Simulation summary

compound	space group	case	theory	remark	result
Ca1 O2 Si1	P1̄	-	DFT-r2SCAN	-	cell volume per atom 14.7 Å³ per atom
AuTaSe	C2/m	-	r²SCAN+rVV10	-	cell volume per atom 19.1 Å³ per atom
Cu5 Se3	I4/mmm	-	r²SCAN+rVV10	-	magnetization M 0.00 μB/atom
Al1 Ge1 Mn2 Nd2 Si2	Amm2	-	DFT-r2SCAN	4f moments left out	maximum local moment m_max 3.60 Bohr magnetons; magnetization 0.00 T; absolute spin polarisation at the Fermi level 0.00 %; magnetic energy difference ΔE = E_other − E_FM (lowest-energy other order) -57 meV per magnetic atom
Cs2 K1 O6 Os1	Fmm2	-	DFT-r2SCAN	-	cell volume per atom 18.7 Å³ per atom
C3 Co1 Fe1 Ge1 Ta2 Ti1	P4mm	-	DFT-r2SCAN	the magnetic order is undecided	magnetization M 0.11 μB/atom
CsRbCu4F12	Pmn21	-	DFT-HSE06	-	calculated E_gap 0.91 eV
Ga1 N4 Ti8	I4/m	-	DFT-r2SCAN	-	E_form -1.38 eV/atom
Sr2Y2Se5	P-1	-	DFT-r2SCAN	-	cell volume per atom 30.7 Å³ per atom
Ir1 Ni2 O5	P2₁/c	-	r²SCAN+U	the magnetic order is undecided	magnetization M 0.00 μB/atom
Al6 Ba3 La6 O35 Re4 Sr6	Immm	-	DFT-r2SCAN	-	E_form -3.06 eV/atom
C1 Ca1 F1 Sb1	Immm	-	DFT-r2SCAN	-	magnetization M 0.00 μB/atom
MgTe	P42/mnm	(111) surface	r²SCAN+rVV10	-	E_surf 0.43 J/m^2
NaGdCr4S8	Pmn21	-	DFT-r2SCAN	the magnetic order is undecided	maximum local moment m_max 6.96 Bohr magnetons; magnetization 0.23 T; magnetic energy difference ΔE = E_other − E_FM (lowest-energy other order) 0.0 meV per magnetic atom
Li6BeI8	Fm-3m	(210) surface	DFT-r2SCAN	perhaps lowered by a distortion	E_surf 0.07 J/m^2
In1 N2 Sc1	Pna2₁	-	DFT-r2SCAN	-	E_form -0.99 eV/atom
Mn4ZnGa	P3m1	(11-20) surface	DFT-r2SCAN	-	E_surf 1.41 J/m^2
Ni1 O6 Rh1 Sr2	I4/m	-	r²SCAN+U	-	calculated E_g (direct) 0.60 eV
As2 Ge1 Se5	P4̄2₁m	treated as non-magnetic	r²SCAN+rVV10	-	cell volume per atom 28.6 Å³ per atom
N21 Sc8 Ti10	C2/m	-	DFT-r2SCAN	-	G 124 GPa; tensile modulus 306 GPa
KGaTe2	I-42d	-	r²SCANh	-	cell volume per atom 36.3 Å³ per atom
D022 titanium trialuminide	-	-	r²SCAN+DMFT at 600 K with a fixed double counting	-	share of the density of states projected onto magnetic ions at the poorer gap edge in dynamical mean-field theory (0 if there is no gap or a wide band sets it) 0.00 %
N1 O5 Sc1 Y2 Zr1	P6̄m2	-	DFT-HSE06	-	calculated E_gap 3.33 eV
Ag4 P3	P6/mmm	-	r²SCAN+rVV10	-	E_form 0.19 eV/atom
H1 N1 O3 Si2	R3̄m	-	r²SCAN+rVV10	-	calculated E_gap 5.07 eV
Ru1 Sb1 Tc5	Cmce	-	DFT-r2SCAN	-	E_form -0.01 eV/atom
P2 Pt1 S1 Y2	R3̄m	-	r²SCAN+rVV10	-	E_form -1.50 eV/atom
Ca1 La2 Se6 Zr1	Pnnm	-	DFT-r2SCAN	-	cell volume per atom 26.7 Å³ per atom
MgBeSe2	I-42d	-	r²SCANh	-	calculated E_g (direct) 3.79 eV; bandgap calculated with spin–orbit coupling (SOC) 3.67 eV; theoretical density 3.72 g/cm^3; energy relative to competing phases 45 meV per atom
As1 Cd2 F1 Se4	P1	-	r²SCAN+rVV10	-	E_form -0.74 eV/atom
LiAlH4	Pnc2	-	DFT-HSE06	-	calculated E_g (direct) 5.35 eV
Au1 Bi1 K2	Cmcm	(100) surface	r²SCAN+rVV10	-	IP 1.99 eV